Computed values

| compound | space group | case | functional | remark | result |
|---|---|---|---|---|---|
| C in place of one Ti atom 0.2 Å below the TiN(100) surface | - | C relaxes off the site | RPBE on rescaled rev-vdW-DF2 geometries | the same calculation in rev-vdW-DF2 missed its lab check on pure metals; a host atom moved far off its site; reference state: run without spin, though it may be magnetic | E_seg (vs. equivalent site 4.2 Å deep, negative when this site is preferred) -2.07 eV |
| single HfS2 sheet on a polar monolayer Ga2S3 substrate of the α-In2Se3 structure type | - | 1×1 polar layer strained to the 1×1 HfS2 lattice, with its polarization and tetrahedrally coordinated side toward the overlayer | r²SCAN+rVV10 | not checked against measurements | theoretical band gap 0.55 eV |
| O2 molecule at an interstitial site in amorphous InGaZnO with an In:Ga:Zn ratio of 2:1:2 | - | void-adjacent site where it sits as triplet O2 in charge state 0, one O not bonded to any metal, the other bonded to Zn at 2.44 Å | DD-PBE0 | a learned potential made the glass; not checked against measurements, and a related check on crystals missed; one site in one model; includes a lasting rearrangement of the glass | effective electron–electron correlation energy U 0.54 eV |
| the reaction Mo(NH)Cl4* → MoCl4* + NH* on Mo/N-terminated β-Mo2N(001) | - | - | rev-vdW-DF2 | - | TS Mo···N distance (bond cleavage) 2.20 Å; imaginary frequency of the transition state (magnitude, rigid slab) 54 cm⁻¹; net Bader charge of the adsorbate at the transition state -1.79 e; change in forward activation energy on including zero-point energy -0.05 eV |
| P21/c monoclinic phase of ZrO2 with Ge dopants occupying 6.25% of cation sites | - | polar-phase (001) in-plane lattice, ε∥ = +1%, this phase in its lowest-energy epitaxial orientation, single quasirandom Zr30Ge2O64 supercell | r²SCAN+rVV10 | - | average Bader charge per Ge atom 2.53 e; average Bader charge per Zr atom 2.68 e; average Bader charge per O atom -1.34 e |
| α-cristobalite SiO2(101) with 4.9 single silanols per nm² | - | C atom (in a molecule with no bond to the surface; bonded to 3 H and C) of intact adsorbed BuSH, coverage 0.61 per nm² | r²SCAN ΔSCF on r²SCAN+rVV10 geometries | not checked against measurements | core-level C 1s binding-energy shift (relative to C bonded to 3 H and C in gaseous BuSH) -0.70 eV; initial-state part of the C 1s shift (relative to C bonded to 3 H and C in gaseous BuSH) 0.05 eV; final-state (screening) part of the C 1s shift (relative to C bonded to 3 H and C in gaseous BuSH) -0.75 eV |
| aqueous-phase attack of the HF2⁻ ion that cleaves the Si–N bond of Si(NH2)2(OH)-N(SiH3)2 (a cluster representing silicon nitride) | - | microsolvated by 3 extra waters, 1 mol/L etchant, associative route | ωB97M-V/C-PCM//B3LYP-D4 | this method missed its lab check; in ωB97M-V/SMD it lies below a neighboring minimum, so is no barrier from that side | free energy of the second transition state (2 hydrogen transfers) with respect to the isolated reactants at 25 °C 32.4 kJ mol⁻¹ |
| InF3(01-12) | - | reaction In(OCH3)2* + F* + CH3OH(g) → In(OCH3)3* + HF(g) at a top In atom (originally bonded to 6 F), 1.17 nm² cell | ωB97M-V//r²SCAN+rVV10 | not checked against measurements | ΔE_uptake of the ligand 0.27 eV |
| a free-standing (110) film of 8 cation layers cut from monoclinic (P21/c) HfO2 | - | with 3 NH3 taken up on each face per 38 Å² cell | r²SCAN+rVV10 | not checked against measurements; some molecules are loosely bound and turn easily; sensitive to the arrangement of H; the k-mesh can miss a band edge | E_vac − E_VBM averaged over both surfaces 5.39 eV; mean of the top- and bottom-surface EAs 0.89 eV; theoretical band gap (counting any surface states) 4.51 eV |
| bare Rh(111) | - | Si atom (in SiH; bonded to H, and to 3 Rh of the surface) of reacted SiH2I2 (split into SiH (on Rh), H (on Rh) and 2 × I (on Rh)), coverage 1.01 per nm² | r²SCAN ΔSCF on r²SCAN+rVV10 geometries | its lab check passed, but had no case like this; other products may be lower | Si 2p3/2 core-level binding energy relative to EF (calibrated against one experimental peak) 99.04 eV |
| zinc-blende GaP | F-43m | P on Ga's site, charge +2, atom: Ga with 4 P at 2.34 to 2.44 Å, 3.9 Å from the defect | HSE06 ΔSCF on r²SCAN geometries | such values missed their lab check, which had only other elements | Ga 2p core-electron binding energy shift (ΔCEBE) relative to the pristine lattice 0.67 eV |
| a-InGaZnO4 obtained at a quenching rate of 270 K ps⁻¹ | - | O atom (bonded to 1 In, 1 Ga and 2 Zn; to 1 In, 1 Ga and 1 Zn without the defect; 3.51 Å from the defect) at an O vacancy (charge +2; the missing O was bonded to 1 In, 1 Ga and 1 Zn; nearest metals In at 1.9 Å, Zn at 2.0 Å, Ga at 2.5 Å, Ga at 3.1 Å and Ga at 3.3 Å) | HSE06 on r²SCAN geometries | such values missed their lab check; a learned potential made the glass | C_Q(¹⁷O) -3.56 MHz |
| a-InZnO (In:Zn = 1:5) | - | Zn atom (bonded to 4 O; 3.19 Å from the defect) at interstitial H (charge -1; as H on metal; nearest metals Zn at 1.6 Å, Zn at 1.7 Å, Zn at 2.7 Å, Zn at 2.7 Å and Zn at 2.8 Å) | r2SCAN | such values missed their lab check; a learned potential made the glass; usually not the lowest form at this charge | C_Q (e²qQ/h) of ⁶⁷Zn 17.9 MHz; EFG tensor asymmetry 0.65 |
| rutile TiO2 with 1 Mg for Ti and 1 O vacancy in 8 formula units | - | lowest arrangement found, (110) film at +2% biaxial strain, space group P1, the ideal rutile cell's axes a ≤ b | LDA | the same calculation in PBEsol on the r2SCAN+rVV10 structure missed its lab check; for one orientation of the dopants | ε∞,aa 5.92; high-frequency dielectric constant along b 6.07; cc component of the high-frequency dielectric tensor ε∞ 6.84 |
| SiH4 adsorbed on Ni-terminated δ-Ni2Si(100) (axes b < a < c) | - | - | rev-vdW-DF2 | - | vibrational zero-point energy change accompanying adsorption 0.02 eV; net atoms-in-molecules (AIM) charge of the adsorbate 0.03 e; change in work function due to adsorption of one adsorbate per 1.05 nm² 0.08 eV; highest adsorbate normal-mode frequency (harmonic approximation) 2132 cm⁻¹ |
| amorphous Ga2O3 | - | Ga atom (neighbours O at 1.87, 1.88 and 1.97 Å; H at 1.57 Å; nearest metal Ga at 3.07 Å; 1.57 Å from the defect) at interstitial H (charge -1; as H on metal; nearest metals Ga at 1.6 Å, Ga at 2.2 Å, Ga at 2.5 Å, Ga at 2.6 Å and Ga at 3.2 Å) | LAK on r²SCAN geometries | such values missed their lab check; a learned potential made the glass; usually not the lowest form at this charge; includes a lasting rearrangement of the glass | ⁷¹Ga quadrupolar coupling constant C_Q 24.8 MHz; EFG tensor asymmetry 0.06 |
| 2×1-reconstructed Si(001), otherwise H-terminated | - | reaction BCl3(g) → BCl2* + Cl* (dissociative adsorption) at the two atoms of one dimer (bare Ge and bare Ge), 2.36 nm² surface cell | RPBE//r²SCAN+rVV10 | not checked against measurements | E_rxn (product vs. separated reactants) -0.73 eV |
| isolated slab with 12 metal-atom layers built from bulk P42/nmc Hf0.5Zr0.5O2 in the (001) orientation | - | 3.6 x 3.6 x 5.2 Å reference cell for hkl, interleaved Hf and Zr planes, uncovered surfaces | r²SCAN+rVV10 | not checked against measurements | layer-averaged cation Bader charge (cation layer 1 from the surface, mean of top and bottom) 2.59 e; layer-averaged cation Bader charge (cation layer 2 from the surface, mean of top and bottom) 2.66 e; layer-averaged cation Bader charge (cation layer 3 from the surface, mean of top and bottom) 2.67 e; layer-averaged cation Bader charge (cation layer 4 from the surface, mean of top and bottom) 2.68 e; layer-averaged cation Bader charge (cation layer 5 from the surface, mean of top and bottom) 2.68 e; layer-averaged cation Bader charge (cation layer 6 from the surface, mean of top and bottom) 2.68 e |
| gaseous Ta(NEt)(OH)3 | - | - | PBE0-D3(BJ) | - | d_Ta-N (central atom-ligand bond) 1.760 Å; d_Ta-O (central atom-ligand bond) 1.909 Å; q_IAO of the central Ta 1.66 e; atoms-in-molecules (AIM) charge of the central Ta atom 2.77 e |
| first transition state in the aqueous cleavage of the Si-C bond of Si(OH)2F-CH3 (a cluster model of a low-k organosilicate) by F⁻ | - | 3 further explicit waters, etchant at 1 mol/L, associative path; at this point: Si-F forms | B3LYP-D4/C-PCM | - | interatomic distance r(Si-C) for the bond to the departing group 1.856 Å; modulus of the imaginary frequency ωi 151 cm⁻¹; interatomic distance r(Si-F) for the developing bond 2.300 Å; angle between the forming bond and the leaving-group bond 83 ° |
| GaAs | F-43m | O on As's site at the Ga core of the 90° Shockley partial, Burgers vector 1/6⟨112⟩, line along ⟨110⟩, glide plane (111), core structure: glide set, with the double-period reconstruction, one defect per 16.0 Å of line | r2SCAN | this method missed its lab check in Si; includes the potential of a charged line, which depends on the cell | binding energy to the dislocation (positive = attractive) at a Fermi level 0.21 eV above the VBM 1.19 eV; binding energy to the dislocation (positive = attractive) at a Fermi level 0.82 eV above the VBM 1.11 eV |
| gaseous CrOCl2⁻ | - | quartet, anion of: dichlorooxochromium | ωB97X-D3(BJ) | - | zero-point energy 0.132 eV |
| (110) surface of silicon with every outermost atom terminated by a single hydrogen atom | - | etch step (*Si)SiF3 + HF(g) → *SiH + SiF4(g) (HF breaking the last Si-Si back bond; once the site has reacted with 2 HF), 1.25 nm² surface cell | HSE06-D3(BJ)//r²SCAN+rVV10 | not checked against measurements; may include the relief of strain in an etched pit | reaction energy from separated reactants to separated products -2.37 eV; reaction energy before product desorption (relative to isolated reactants) -2.64 eV; energy required to desorb the volatile reaction product 0.26 eV |
| C3H6NO2S⁻ in aqueous solution | - | singlet, protonated at thiol S; ligand, in any protonation state: L-cysteinate | ωB97M-V/SMD//B3LYP-D4 with no outer waters | - | q_IAO(most negative donor atom) -0.78 e; highest IAO charge on any H atom 0.290 e |